transition-state theory on r2SCAN+rVV10 gives the reaction Hf(MeCp)2Me(OMe) → C14H19HfO* + H* (by C-H scission; Hf(MeCp)2Me(OMe) = methoxo(methyl)bis(methylcyclopentadienyl)hafnium) on clean tungsten (110) surface (1.13 nm² cell, gas at 10 Pa) (remark: this method missed its lab check on sticking probabilities; crowded by its periodic images; the adsorbed molecule has a nearly broken bond; with estimated vibrations) a log10 of net reaction events per site per second at 150 °C, disregarding competing reactions of 4.1, a log10 of net reaction events per site per second at 250 °C, disregarding competing reactions of 4.1, a log10 of net reaction events per site per second at 350 °C, disregarding competing reactions of 4.0 and a log10 of net reaction events per site per second at 450 °C, disregarding competing reactions of 4.0. DD-r2SCAN predicts that the H_i-Ge_Al complex in α-aluminium oxide (in its lowest form at each charge) (remark: not checked against measurements) has a V_rel (q = 0) of 6.0 Å^3, a dE_f/dε for biaxial strain in the (001) plane, tension positive, q = 0 of -319 meV/% and a dE_f/dε (uniaxial stress ∥ [100], tensile ε > 0, q = 0) of -112 meV/%.